Simulation summary

bare Co(0001), ordered monolayer of the phosphonic acid C10H6F17O3P (R-PO(OH)2 → RPO3H* + ½ H2, R = 1H,1H,2H,2H-perfluorodecyl), 3.81 molecules per nm², 2 per cell; rev-vdW-DF2 (remark: this kind of calculation missed its lab check; such tilts were far too large); mean θ_tilt (tail axis to surface normal): 24 degrees
clean Ta-terminated θ-TaN(0001), ordered monolayer of the thiol C8H18S (R-SH → RS* + ½ H2, R = octyl), 3.84 molecules per nm², 2 per cell; rev-vdW-DF2 (remark: this kind of calculation missed its lab check; such tilts were far too large); mean θ_tilt (tail axis to surface normal): 46 degrees
bare rutile TiO2(110), ordered monolayer of the amine C10H6F17N (R-NH2 → RNH2*, R = 1H,1H,2H,2H-perfluorodecyl), 3.49 molecules per nm², 2 per cell; rev-vdW-DF2 (remark: this kind of calculation missed its lab check; sensitive to the slab's thickness; such tilts were far too large); mean θ_tilt (tail axis to surface normal): 28 degrees
bare α-Al2O3(1-102) slab, ordered monolayer of the carboxylic acid C7H6O2 (R-COOH → RCOO* + H*, R = phenyl, H* on a surface anion), 4.11 molecules per nm², 2 per cell; rev-vdW-DF2 (remark: this kind of calculation missed its lab check; such tilts were far too large); mean θ_tilt (tail axis to surface normal): 28 degrees
clean Rh(111), ordered monolayer of C6H6O (R-OH → RO* + ½ H2, R = phenyl), 4.6 molecules per nm², 2 per cell; rev-vdW-DF2 (remark: this kind of calculation missed its lab check; such tilts were far too large); mean θ_tilt (tail axis to surface normal): 33.5 degrees
pristine MgO(100), ordered monolayer of the alcohol C8H18O (R-OH → RO* + H*, R = octyl, H* on a surface anion), 4.55 molecules per nm², 2 per cell; rev-vdW-DF2 (remark: this kind of calculation missed its lab check; such tilts were far too large; protons moved, so the layer isn't quite the equation's product); mean θ_tilt (tail axis to surface normal): 39 degrees
clean Al(111), ordered monolayer of the phosphonic acid C12H24F3O3P (R-PO(OH)2 → RPO3H* + ½ H2, R = 12,12,12-trifluorododecyl), 4.15 molecules per nm², 2 per cell; rev-vdW-DF2 (remark: this kind of calculation missed its lab check; such tilts were far too large); mean θ_tilt (tail axis to surface normal): 41.5 degrees